Calculated properties

Q: What does PBE+D3(BJ) give for Mo3ReS5Se3 (P3m1) (+1.6% biaxial strain in the (0001) plane, other dimensions held)?
A: The mean density of states in a window of roughly ±0.4 eV centred on E_F is 0.240 states/eV per atom, the spin polarization P close to the Fermi level is 15.62 %, the maximum atom-resolved spin moment is 0.289 μB, the strain energy is 5.876 meV atom⁻¹ and the average in-plane stress (tensile positive) is 3.142 GPa.

Q: What does DFT-PBE give for ordered CdS₀.₂Te₀.₈ (I4/mmm) (at 1.5 GPa)?
A: The mean density of states in a window of roughly ±0.2 eV centred on E_F is 0.343 states/eV per atom.

Task: estimate the HSE06@PBE result for AgH₄GaO₄ (P2/m).
Answer: computed electronic band gap 2.65 eV

Task: estimate the hybrid DFT (HSE06) result for Cu₂CdSnO₄ (P3̄m1) (+1.5% biaxial strain in the (0001) plane).
Answer: net spin moment 0.07 μB per atom